Computed values

wurtzite GaN with Gd on 33.3% of the cation sites, (0001) film at +1% biaxial strain, one quasi-random Ga32Gd16N48 cell, uniform polarization reversal through the layered hexagonal structure; LDA (remark: the same calculation in r2SCAN+rVV10 missed its lab check; real films switch at far lower fields); intrinsic coercive field from the path's steepest slope (forward): 27.6 MV/cm; intrinsic coercive field from the path's steepest slope (backward): 28.1 MV/cm
polar orthorhombic (Pca21) HfO2 with Sc on 12.5% of the cation sites and compensating vacancies on 3.12% of the O sites, (001) thin film, in-plane biaxial strain -2%, one Hf28Sc4O62 quasirandom supercell, homogeneous ferroelectric switching along the Pbcm path in which O²⁻ penetrates the cation planes; LDA (remark: the same calculation in r2SCAN+rVV10 missed its lab check; includes an atom's hop to another site; real films switch at far lower fields); intrinsic coercive field from the path's steepest slope (forward): 18.3 MV/cm; intrinsic coercive field from the path's steepest slope (backward): 18.7 MV/cm
Ge- and Ti-codoped o-Hf0.5Zr0.5O2 (Pca2₁), Ge at 3.12% and Ti at 3.12% of the cation sublattice, stress-free, single Hf15Zr15GeTiO64 special quasirandom structure, collective polarization reversal through the Pbcm intermediate with oxygen crossing the cation planes; LDA (remark: the same calculation in r2SCAN+rVV10 missed its lab check; real films switch at far lower fields); intrinsic coercive field from the path's steepest slope (forward): 16.2 MV/cm; intrinsic coercive field from the path's steepest slope (backward): 15.9 MV/cm
w-Al0.75Sc0.25N with 6.25% Si and 2.08% compensating vacancies on the cation sublattice, (0001) film, -2% biaxial strain, Al32Sc12Si3N48 SQS cell, homogeneous polarization switching via the h-BN-like structure; r2SCAN+rVV10 (remark: this method missed its lab check; real films switch at far lower fields); intrinsic coercive field from the path's steepest slope (forward): 34.6 MV/cm; intrinsic coercive field from the path's steepest slope (backward): 35.9 MV/cm
polar orthorhombic (Pca21) HfO2 with Ca on 6.25% of the cation sites and compensating vacancies on 3.12% of the O sites, (001)-oriented film at -2% epitaxial strain, biaxial, one Hf30Ca2O62 special quasirandom structure, uniform switching through the t-phase; PBEsol (remark: the same calculation in r2SCAN+rVV10 missed its lab check; real films switch at far lower fields); intrinsic coercive field from the path's steepest slope (forward): 11.2 MV/cm; intrinsic coercive field from the path's steepest slope (backward): 4.1 MV/cm
polar orthorhombic (Pca21) HfO2 with Be on 3.12% of the cation sites and compensating vacancies on 1.56% of the O sites, (111)-oriented film at 0% epitaxial strain, biaxial, one Hf31BeO63 special quasirandom structure, uniform switching through the t-phase; PBEsol (remark: the same calculation in r2SCAN+rVV10 missed its lab check; the tetragonal structure is distorted; real films switch at far lower fields); intrinsic coercive field from the path's steepest slope (forward): 14.5 MV/cm; intrinsic coercive field from the path's steepest slope (backward): 12.9 MV/cm
polar orthorhombic (Pca21) Hf0.25Zr0.75O2 with Ga on 6.25% of the cation sites and compensating vacancies on 1.56% of the O sites, stress-free, single Zr23Hf7Ga2O63 special quasirandom structure, collective polarization reversal through the Pbcm intermediate with oxygen crossing the cation planes; r2SCAN+rVV10 (remark: this method missed its lab check; real films switch at far lower fields); intrinsic coercive field from the path's steepest slope (forward): 15.4 MV/cm; intrinsic coercive field from the path's steepest slope (backward): 13.5 MV/cm
polar orthorhombic (Pca21) Hf0.25Zr0.75O2 with La on 6.25% of the cation sites and compensating vacancies on 1.56% of the O sites, stress-free, one quasi-random Zr23Hf7La2O63 cell, uniform polarization reversal with oxygen crossing the cation planes, through Pbcm; r2SCAN+rVV10 (remark: this method missed its lab check; real films switch at far lower fields); intrinsic coercive field from the path's steepest slope (forward): 15.7 MV/cm; intrinsic coercive field from the path's steepest slope (backward): 14.8 MV/cm
polar orthorhombic (Pca21) ZrO2 with Y on 6.25% of the cation sites and Cl on 3.12% of the anion sites, stress-free, one quasi-random Zr30Y2O62Cl2 cell, uniform polarization reversal through the tetragonal structure; r2SCAN+rVV10 (remark: this method missed its lab check; real films switch at far lower fields); intrinsic coercive field from the path's steepest slope (forward): 12.3 MV/cm; intrinsic coercive field from the path's steepest slope (backward): 9.7 MV/cm
Zn-Hf co-doped wurtzite Al0.75Sc0.25N with 4.17% Zn and 4.17% Hf on the cation sites, zero stress, one Al32Sc12Hf2Zn2N48 SQS supercell, coherent switching path through the planar layered-hexagonal structure; r2SCAN+rVV10 (remark: this method missed its lab check; real films switch at far lower fields); intrinsic coercive field from the path's steepest slope (forward): 14.0 MV/cm; intrinsic coercive field from the path's steepest slope (backward): 13.2 MV/cm
polar orthorhombic (Pca21) HfO2 with Sc on 6.25% of the cation sites and compensating vacancies on 1.56% of the O sites, (111) film at -1% biaxial strain, one quasi-random Hf30Sc2O63 cell, uniform polarization reversal through the tetragonal structure; PBEsol (remark: the same calculation in r2SCAN+rVV10 missed its lab check; real films switch at far lower fields); intrinsic coercive field from the path's steepest slope (forward): 15.3 MV/cm; intrinsic coercive field from the path's steepest slope (backward): 13.5 MV/cm
wurtzite GaN with In on 16.7% of the cation sites, (0001) film at 0% biaxial strain, one quasi-random Ga40In8N48 cell, uniform polarization reversal through the layered hexagonal structure; r2SCAN+rVV10 (remark: this method missed its lab check; real films switch at far lower fields); intrinsic coercive field from the path's steepest slope (forward): 44.2 MV/cm; intrinsic coercive field from the path's steepest slope (backward): 44.2 MV/cm